Calculations on HCOOH adsorbed on Rh(111) precovered with 4.0 CH3C per nm² (1.01 nm² cell) with rev-vdW-DF2 (remark: this method missed its lab check on clean surfaces) yield a binding energy to the surface (negative if bound) of -0.74 eV.
With r2SCAN+rVV10, we obtain for HCOOH adsorbate on a bare m-ZrO2(-111) slab (adsorbed as the whole molecule, 0.75 per square nanometre) (remark: at best metastable, as a reacted form is lower in r2SCAN+rVV10) a ΔE_ads (negative means binding) of -1.54 eV.
Calculations on Hf(OMe)4 adsorbed on dried amorphous SiO2, with strained, exposed Si and 1.4 free OH per nm² (adsorbed as the whole molecule, 0.69 per square nanometre) with rev-vdW-DF2//r2SCAN+rVV10 (remark: the same calculation in r2SCAN+rVV10 missed its lab check; one small patch, and a learned potential made the glass; counts from the monomer, though the vapour can be largely dimers; the surface is metastable, as it has a lower form; at best metastable, as a reacted form is lower in r2SCAN+rVV10) yield a ΔE_ads (negative means binding) of -2.70 eV.
With RPBE//rev-vdW-DF2, we obtain for Mo(PhEt)2 adsorbed on Mo(110) precovered with 0.6 PhEt per nm² (1.75 nm² cell, PhEt: ethylbenzene) (remark: the same calculation in rev-vdW-DF2 missed its lab check on clean surfaces) a binding energy to the surface (negative if bound) of 0.72 eV and a coverage-induced change in adsorption energy from the clean surface (positive if weaker) of 0.50 eV.